Calculated properties

optB86b-vdW predicts that BiInS2 (P21/m) has a magnetization M of 0.00 μ_B/atom.
vdW-DF-cx gives BeNH (P4/nmm) a magnetization M of 0.00 μ_B/atom.
r2SCAN+rVV10 gives MoSb2O6 (P-1) a magnetization M of 0.00 μ_B/atom.
r2SCAN+U gives Cu2MgO4 (P2/c) a magnetization M of 0.00 μ_B/atom.
r2SCAN+U predicts that CaNiO2 (R-3m) has a magnetization M of 0.00 μ_B/atom.
r2SCAN+rVV10 predicts that Ga6W11Te6S22 (P-6) has a magnetization M of 0.00 μ_B/atom.
r2SCAN+U predicts that Bi2FeGaO6 (Pc) has a magnetization M of 0.00 μ_B/atom.
r2SCAN gives KInSnP2 (R3m) a magnetization M of 0.00 μ_B/atom.
r2SCAN gives PbLa3Pd3AuO10 (Pm) a magnetization M of 0.00 μ_B/atom.
r2SCAN+U predicts that Na2NiHfO4 (P2/c) has a magnetization M of 0.00 μ_B/atom.
r2SCAN gives K3Na2AlGe2S8 (P-1) a magnetization M of 0.00 μ_B/atom.
HSE06+D3 gives Ag2CdSiTe4 (I-42m) a magnetization M of 0.00 μ_B/atom.
HSE06+D3 predicts that KLaSn3Te5 (R3m) has a magnetization M of 0.00 μ_B/atom.
r2SCAN+rVV10 gives Ge2AsSe2 (R3m) a magnetization M of 0.00 μ_B/atom.
r2SCAN+rVV10 predicts that ordered In0.5Ga0.5S (P2/m) has a magnetization M of 0.00 μ_B/atom.
optB86b-vdW gives Rb2O (P-3m1) a magnetization M of 0.00 μ_B/atom.